[r2SCAN] Si DB backed by three Si atoms near the Si(001)/HfSiO4 interface, 0.5 Å into the Si from interface 2, the lower (001) face of Si against HfSiO4, total charge +1, reaction: Si-H + H on an anion → bare Si + H2 (remark: one path at one site in one model; the H2 is bound to the site; the end is hardly a minimum; the same calculation in HSE06 missed its lab check): product-state energy referenced to the neutral dangling bond alone, gaseous H2 and a hole at the valence band edge of Si = 0.10 eV
[HISS] a Si dangling bond (backed by two Si and one O) near the interface of Al2O3 on Si(001), 0.6 Å into the Si from interface 1, the upper (001) face of Si against Al2O3, total charge +1, reaction: Si-H + H on an anion → bare Si + H2 (remark: one path at one site in one model; the end is hardly a minimum; the same calculation in HSE06 missed its lab check): product-state energy referenced to the neutral dangling bond alone, gaseous H2 and a hole at the valence band edge of Si = -0.55 eV
[HSE06] Si4O5N2 on (001)-oriented Si, Si dangling bond (backed by three Si, a centre of the Pb family) near the interface, 0.9 Å into the Si from interface 1, total charge +1, reaction: among the atoms of Si-H + H in a bond of the channel, a step that breaks Si-H and Si-H and forms Si-Si and H-H (remark: one path at one site in one model; the H2 is bound to the site; the end differs between HSE06 and r2SCAN; this method missed its lab check): product-state energy referenced to the neutral dangling bond alone, gaseous H2 and a hole at the valence band edge of Si = 0.23 eV